Simulation summary

| compound | symmetry | method | result |
|---|---|---|---|
| ScZr2Te | I-4 | DFT (r2SCAN) | density 6.41 g/cm³; energy above competing phases 27 meV/atom; cohesive energy 5.06 eV/atom; states at Fermi level 0.61 per eV per atom |
| monoclinic PbCsClF2 | Cm, no. 8 | r²SCAN+rVV10 | density 5.13 g/cm³; energy above competing phases 77 meV/atom; cohesive energy 3.81 eV/atom |
| monoclinic MnNi2Li2O5 | C2/m, no. 12 | r²SCAN+U | density 5.09 g/cm³; energy above competing phases 32 meV/atom |
| hexagonal Cu2Li3P2 | P6_3mc, no. 186 | DFT (r2SCAN) | density 3.44 g/cm³; cohesive energy 3.27 eV/atom; states at Fermi level 0.257 per eV per atom |
| half-Heusler SnPdTi | - | r²SCAN+rVV10 | density 7.80 g/cm³; energy above competing phases -83 meV/atom; cohesive energy 4.92 eV/atom |
| orthorhombic VCu2LiS4 | Fmm2, no. 42 | DFT (r2SCAN) | density 3.24 g/cm³; energy above competing phases 16 meV/atom; cohesive energy 4.12 eV/atom |
| hexagonal CoLiAs | P-62m, no. 189 | DFT (r2SCAN) | density 5.89 g/cm³; energy above competing phases 96 meV/atom; cohesive energy 3.43 eV/atom; states at Fermi level 0.41 per eV per atom |
| hexagonal AlLiRb2F6 | P6_3mc, no. 186 | DFT (r2SCAN) | density 3.91 g/cm³; energy above competing phases 7 meV/atom; cohesive energy 4.66 eV/atom |
| hexagonal PdBaP | P6_3/mmc, no. 194 | DFT (r2SCAN) | density 6.23 g/cm³; energy above competing phases 33 meV/atom; cohesive energy 4.25 eV/atom; states at Fermi level 0.50 per eV per atom |
| cubic InNi3N | Pm-3m, no. 221 | DFT (r2SCAN) | density 8.96 g/cm³; energy above competing phases -37 meV/atom; cohesive energy 4.37 eV/atom; states at Fermi level 0.30 per eV per atom |
| trigonal CaB2O3F2 | P31m, no. 157 | DFT (r2SCAN) | density 3.32 g/cm³; energy above competing phases 58 meV/atom; cohesive energy 6.23 eV/atom |
| zircon-type terbium orthophosphate | - | DFT (r2SCAN) | density 5.82 g/cm³; energy above competing phases -200 meV/atom |